With DFT (PBEsol), we obtain for diffusion of the Zn(Au)-V(Au) complex in Au (path: the lowest for long-range travel) (remark: a rival form or path lies close; this method missed its lab check) a migration barrier at a hydrostatic volume change of -1.5% of 0.563 eV, a migration barrier at a hydrostatic volume change of +1.5% of 0.493 eV, a migration barrier at -2% biaxial strain in the (111) plane in the most favourable orientation of 0.510 eV, a migration barrier at +2% biaxial strain in the (111) plane in the most favourable orientation of 0.487 eV, a migration barrier at -1% strain under uniaxial stress along [100] in the most favourable orientation of 0.513 eV and a migration barrier at +1% strain under uniaxial stress along [100] in the most favourable orientation of 0.488 eV. With DFT (r2SCAN), we obtain for S migration by the interstitial mechanism in anatase TiO2 [I41/amd] (path: the lowest for long-range travel, charge +2) (remark: a rival form or path lies close; not checked against measurements) a migration barrier at a hydrostatic volume change of -1.5% of 1.203 eV, a migration barrier at a hydrostatic volume change of +1.5% of 1.077 eV, a migration barrier at -2% biaxial strain in the (001) plane of 0.972 eV, a migration barrier at +2% biaxial strain in the (001) plane of 1.262 eV, a migration barrier at -1% strain under uniaxial stress along [100] in the most favourable orientation of 1.108 eV and a migration barrier at +1% strain under uniaxial stress along [100] in the most favourable orientation of 1.160 eV. With DFT (r2SCAN), we obtain for migration of the aluminum interstitial in zircon-type ZrSiO4 (path: the lowest for long-range travel along one line, charge +3) (remark: not checked against measurements) a migration barrier at a hydrostatic volume change of -1.5% of 0.544 eV, a migration barrier at a hydrostatic volume change of +1.5% of 0.433 eV, a migration barrier at -2% biaxial strain in the (001) plane of 0.657 eV, a migration barrier at +2% biaxial strain in the (001) plane of 0.339 eV, a migration barrier at -1% strain under uniaxial stress along [100] in the most favourable orientation of 0.587 eV and a migration barrier at +1% strain under uniaxial stress along [100] in the most favourable orientation of 0.513 eV.